Task: estimate the DFT (r2SCAN) result for Bi$_{2}$EuO$_{4}$Br in P4/mmm.
Answer: net magnetization 0.00 μB per atom

Task: estimate the DFT (r2SCAN) result for RaCrN2 in Cmce.
Answer: net magnetization 0.00 μB per atom

Q: What does DFT (r2SCAN) give for Ru$_{4}$Nb$_{3}$Ge in R$\bar{3}$m?
A: The net magnetization is 0.12 μB per atom.

Task: estimate the DFT (r2SCAN) result for Ru$_{2}$NiSc$_{6}$ in Fmmm.
Answer: net magnetization 0.21 μB per atom

Q: What does DFT (r2SCAN) give for MgCoPt2 in P4/mmm?
A: The net magnetization is 0.62 μB per atom.

Task: estimate the DFT (r2SCAN) result for Hf4CoCuP2 in Pm.
Answer: net magnetization 0.00 μB per atom

Task: estimate the r2SCAN+U result for NiAg$_{3}$Cl$_{6}$ in R$\bar{3}$.
Answer: net magnetization 0.10 μB per atom

Q: What does r2SCAN+U give for LiZnVF6 in P321?
A: The net magnetization is 0.22 μB per atom.

Q: What does DFT (r2SCAN) give for RuRb$_{4}$O$_{4}$ in C2/m?
A: The net magnetization is 0.00 μB per atom.

Task: estimate the r2SCAN+U result for Fe$_{7}$O$_{8}$ in P$\bar{1}$.
Answer: net magnetization 0.27 μB per atom

Task: estimate the DFT (r2SCAN) result for In$_{2}$Y$_{3}$La in Pmc2$_{1}$.
Answer: net magnetization 0.30 μB per atom

Q: What does DFT (r2SCAN) give for CeGd3N4 in P2/c?
A: The net magnetization is 0.00 μB per atom.

Q: What does DFT (r2SCAN) give for kappa-phase FeW$_{4}$Hf$_{9}$?
A: The net magnetization is 0.00 μB per atom.

Task: estimate the DFT (r2SCAN) result for GaPt$_{12}$Fe$_{3}$ in P4/mmm.
Answer: net magnetization 0.00 μB per atom

Q: What does DFT (r2SCAN) give for IrFe$_{5}$ in Cmmm?
A: The net magnetization is 2.44 μB per atom.

Q: What does r2SCAN+U give for erythrosiderite (K$_{2}$FeCl$_{5}$·H$_{2}$O)?
A: The net magnetization is 0.00 μB per atom.